r2SCAN run on MgZrPd (P-62m, No. 189) finished: NN Mg–Pd separation = 2.60 Å, NN Zr–Pd separation = 2.87 Å